Computed values

crystal, symmetry, method, remark, "E_mix (ref. KLiTa2O6 and KLiNb2O6, both R3) [meV per atom]"
ordered K0.5Li0.5Ta0.5Nb0.5O3, "R3, No. 146", RPBE, doubtful: it includes the strain energy of another functional's geometry, 6.950